First-principles data

Calculations on FeInIr2 (P4/mmm) (ordered, space group P4/mmm, 67% unlike pairs) with PBEsol+DMFT yield a largest lasting moment of a d shell in the paramagnet of 2.822 μB and a largest instantaneous moment of a d shell of 2.978 μB.
With TM, we obtain for CuF2KPb2S2 (P-4m2) a calculated band gap of 1.39 eV.